DFT results

Compound & Space group & Case & Theory & Remark & Surface energy [J/m²] \\
\hline
Th5N6H2 & R-3m & (0001) surface & r²SCAN & - & 0.50 \\
Zn$_2$Ge$_3$O$_8$ (110) surface & Cmc2$_1$ & - & r²SCAN & - & 1.25 \\
LuNi$_3$Cu$_2$ (01$\bar{1}$2) surface & R3m & NSP calculation & r²SCAN & - & 2.04 \\
BaSb$_2$Te$_4$ (131) surface & Cmcm & - & r2SCAN+rVV10 & - & 0.33 \\
Ta$_5$C$_3$N (40$\bar{1}$) surface & Cm & - & r²SCAN & - & 2.00 \\
Ta2C & P63mc & (10-11) surface & r²SCAN & - & 3.13 \\
chalcopyrite CuBS$_2$ (110) surface & - & - & r2SCAN+rVV10 & - & 0.56 \\
CdBe4Te5 & P21 & (001) surface & r2SCAN+rVV10 & - & 0.46 \\
Sc2W5B7 & Cmcm & (111) surface & r²SCAN & - & 2.95 \\
Lu$_2$Zr$_2$O$_7$ (110) surface & C2/m & - & r²SCAN & - & 1.31 \\
La5Sn3Se & P63/mcm & (10-10) surface & LDA & - & 1.00 \\
NiPd$_3$Si$_4$ (011) surface & P2$_1$/m & NSP calculation & r²SCAN & - & 1.42 \\
(NH4)3CsSn4F12 & P1 & (101) surface & r²SCAN & - & 0.18 \\
TiTa$_2$Fe$_2$CoAs$_3$ (001) surface & Imm2 & NSP calculation & r²SCAN & may be polar & 2.52 \\
HgGeSiO$_5$ (111) surface & C2/c & - & r²SCAN & - & 0.76 \\
BaLaMgWO$_5$N (211) surface & P1 & - & r²SCAN & - & 1.33 \\
Al5Si18C20PN4 & Pm & (121) surface & r²SCAN & may be polar & 3.22 \\
CsTa2WS6 & P63/mcm & (0001) surface & r²SCAN & - & 0.25 \\
Ba$_2$Gd$_5$Sb$_3$Te$_4$ (01$\bar{1}$3) surface & P3m1 & - & r²SCAN & - & 0.56 \\
HfVO3 & R-3 & (01-12) surface & r2SCAN+U & - & 1.51 \\
CdGeO3 perovskite & Pnma & (112) surface & r²SCAN & - & 1.08 \\
Ca$_2$Cu$_2$Ga (310) surface & Immm & - & GGA-PBEsol & - & 0.92 \\
GeSi$_4$C$_5$ (001) surface & P2$_1$ & - & r²SCAN & - & 2.70 \\
Cu12Al & Im-3 & (321) surface & r²SCAN & - & 1.65 \\
CdZn$_7$Se$_8$ (100) surface & F$\bar{4}$3m & - & r²SCAN & - & 0.54 \\
RhCuZn$_2$Sb$_2$ (211) surface & I$\bar{4}$2d & - & r2SCAN+rVV10 & - & 1.11 \\
Li$_2$Ni$_2$Ga$_3$ (0001) surface & R$\bar{3}$m & NSP calculation & r²SCAN & - & 0.70 \\
Ta$_6$Ni$_{16}$Ge$_3$Si$_4$ (301) surface & I4/mmm & NSP calculation & r²SCAN & - & 2.43 \\
Ta$_2$VB$_4$ (110) surface & Immm & - & r²SCAN & - & 3.02 \\
Sr16Bi7PdPtSc7O48 & P1 & (-111) surface & r²SCAN & may be polar & 1.30 \\
La$_3$Tm$_2$Ru$_2$ (100) surface & C2/c & - & r²SCAN & - & 0.73 \\
RbGd2H2O2 & P63/mmc & (0001) surface & r²SCAN & - & 0.25 \\